Calculated properties

Compound, System, Method, Atomic-sphere-projected spin magnetic moment of the hydrogen at 2.22 fs into the trajectory [μ_B], Atomic-sphere-projected spin magnetic moment of the hydrogen at 5.2 fs into the trajectory [μ_B], Atomic-sphere-projected spin magnetic moment of the hydrogen at 9.7 fs into the trajectory [μ_B], Atomic-sphere-projected spin magnetic moment of the hydrogen at 15.96 fs into the trajectory [μ_B], Atomic-sphere-projected spin magnetic moment of the hydrogen at 25.19 fs into the trajectory [μ_B], Atomic-sphere-projected spin magnetic moment of the hydrogen at 33.93 fs into the trajectory [μ_B]
H-passivated Si0.5Ge0.5(100)-2×1 (one H on every dimer atom) after an uptake of 4.9 HCl/nm², "recoil ejection of H from the surface, PKA: H with 1 H–Ge bond to the surface, depth from topmost atom: 1.98 Å, E_PKA = 3.443 eV, direction: outward normal, cell: 1.22 nm², temperature: 0 K, one trajectory", r2SCAN molecular dynamics, 0.00, 0.00, 0.33, 0.37, 0.38, 0.38